Crystal; Case; Method; Remark; ¹⁷O quadrupole coupling constant (C_Q) [MHz]
amorphous InGaZnO4 of low density (5.24 g/cm³); "O atom (bonded to 1 Ga and 3 Zn; 2.88 Å from the defect) at interstitial H (charge -1; as H on metal; nearest metals Zn at 1.7 Å, Zn at 1.8 Å, Zn at 3.5 Å, Ga at 3.6 Å and In at 3.7 Å)"; HSE06 on r2SCAN geometries; "such values missed their lab check; a learned potential made the glass; usually not the lowest form at this charge; includes a lasting rearrangement of the glass"; 3.47